First-principles data

unpassivated silicon (100) in the p(2×2) tilted-dimer structure, surface Si atom (bonded to 3 Si, and to F of the adsorbate; 0.3 Å below the adsorbate-free surface's top heavy atom) beside reacted SiMe3F (split into C3H9Si (on Si) and F (on Si)), 0.85 nm⁻² coverage
functional: r2SCAN+rVV10
remark: other products may be lower
shortest Si-Si bond distance: 2.36 Å
max. Si-Si bond distance: 2.41 Å
r(Si_surf–F_ads): 1.62 Å